Computed values

At the r²SCAN level, ZrAl<sub>2</sub>Ge<sub>2</sub> [Cmcm, orthorhombic] shows an ε<sub>2</sub> at 0.5 eV excluding the intraband (Drude) term of 86, an ε<sub>2</sub> at 0.75 eV excluding the intraband (Drude) term of 42, an ε<sub>2</sub> at 1 eV excluding the intraband (Drude) term of 25, an ε<sub>2</sub> at 1.25 eV excluding the intraband (Drude) term of 24, an ε<sub>2</sub> at 1.5 eV excluding the intraband (Drude) term of 29 and an ε<sub>2</sub> at 2 eV excluding the intraband (Drude) term of 38.

At the r²SCAN level, LiLa2Ir4Ge3 [P-4m2] shows an ε<sub>2</sub> at 3 eV excluding the intraband (Drude) term of 15 and an ε<sub>2</sub> at 5 eV excluding the intraband (Drude) term of 8.6.